First-principles data

According to r2SCAN meta-GGA, Ti₄Ta₂Zn₃C₃ (space group C2/c) has a ⟨q_Bader⟩(Ti) of 1.50 e, a ⟨q_Bader⟩(Ta) of 1.30 e, a ⟨q_Bader⟩(Zn) of -0.79 e and a ⟨q_Bader⟩(C) of -2.07 e.
At the r2SCAN meta-GGA level, LiGaSiF₆ (space group P312) shows a ⟨q_Bader⟩(Li) of 0.92 e, a ⟨q_Bader⟩(Ga) of 0.96 e, a ⟨q_Bader⟩(Si) of 3.41 e and a ⟨q_Bader⟩(F) of -0.88 e.
At the r2SCAN+rVV10 level, Tl₂HgSiS₄ (space group I4̄2m) shows a ⟨q_Bader⟩(Tl) of 0.63 e, a ⟨q_Bader⟩(Hg) of 0.59 e, a ⟨q_Bader⟩(Si) of 2.66 e and a ⟨q_Bader⟩(S) of -1.13 e.
According to r2SCAN meta-GGA, Tb₄GaSbS₉ (space group Aea2) has a ⟨q_Bader⟩(Tb) of 1.97 e, a ⟨q_Bader⟩(Ga) of 1.34 e, a ⟨q_Bader⟩(Sb) of 1.23 e and a ⟨q_Bader⟩(S) of -1.16 e.
At the r2SCAN+rVV10 level, AgMg₂AlSe₄ (space group I4̄2m) shows a ⟨q_Bader⟩(Ag) of 0.32 e, a ⟨q_Bader⟩(Mg) of 1.65 e, a ⟨q_Bader⟩(Al) of 2.24 e and a ⟨q_Bader⟩(Se) of -1.47 e.
According to r2SCAN meta-GGA, DyRu3B2 (space group P6/mmm) has a ⟨q_Bader⟩(Dy) of 1.57 e, a ⟨q_Bader⟩(Ru) of -0.32 e and a ⟨q_Bader⟩(B) of -0.30 e.
According to r2SCAN meta-GGA, Rb₂AlHF₄ (space group P4/mmm) has a ⟨q_Bader⟩(Rb) of 0.91 e, a ⟨q_Bader⟩(Al) of 2.57 e, a ⟨q_Bader⟩(H) of -0.79 e and a ⟨q_Bader⟩(F) of -0.90 e.
At the r2SCAN+rVV10 level, BaPd2Bi (space group Pmmn) shows a ⟨q_Bader⟩(Ba) of 1.29 e, a ⟨q_Bader⟩(Pd) of -0.55 e and a ⟨q_Bader⟩(Bi) of -0.19 e.
According to r2SCAN meta-GGA, CsHg(NO₃)Cl₂ (space group P6₃/mmc) has a ⟨q_Bader⟩(Cs) of 0.90 e, a ⟨q_Bader⟩(Hg) of 0.95 e, a ⟨q_Bader⟩(N) of 0.88 e, a ⟨q_Bader⟩(Cl) of -0.50 e and a ⟨q_Bader⟩(O) of -0.58 e.
At the r2SCAN meta-GGA level, KLiSiAs2 (space group C2/m) shows a ⟨q_Bader⟩(K) of 0.80 e, a ⟨q_Bader⟩(Li) of 0.86 e, a ⟨q_Bader⟩(Si) of 1.05 e and a ⟨q_Bader⟩(As) of -1.35 e.
At the r2SCAN meta-GGA level, Ca₂Ag₃InGe₄ (space group P4̄m2) shows a ⟨q_Bader⟩(Ca) of 1.45 e, a ⟨q_Bader⟩(Ag) of -0.45 e, a ⟨q_Bader⟩(In) of 0.36 e and a ⟨q_Bader⟩(Ge) of -0.48 e.
According to r2SCAN meta-GGA, Ti₅Sn₃Se (space group P6₃/mcm) has a ⟨q_Bader⟩(Ti) of 1.13 e, a ⟨q_Bader⟩(Sn) of -1.46 e and a ⟨q_Bader⟩(Se) of -1.26 e.
According to r2SCAN meta-GGA, La₂PoO₂ (space group I4/mmm) has a ⟨q_Bader⟩(La) of 2.00 e, a ⟨q_Bader⟩(Po) of -1.27 e and a ⟨q_Bader⟩(O) of -1.36 e.
At the r2SCAN meta-GGA level, Sr₃Co₂Sn₇ (space group Cmmm) shows a ⟨q_Bader⟩(Sr) of 1.34 e, a ⟨q_Bader⟩(Co) of -0.50 e and a ⟨q_Bader⟩(Sn) of -0.43 e.
According to r2SCAN meta-GGA, BaSr₃Au₄ (space group Im3̄m) has a ⟨q_Bader⟩(Ba) of 1.20 e, a ⟨q_Bader⟩(Sr) of 1.37 e and a ⟨q_Bader⟩(Au) of -1.32 e.
At the r2SCAN+rVV10 level, β-tellurium monoiodide shows a ⟨q_Bader⟩(Te) of 0.25 e and a ⟨q_Bader⟩(I) of -0.25 e.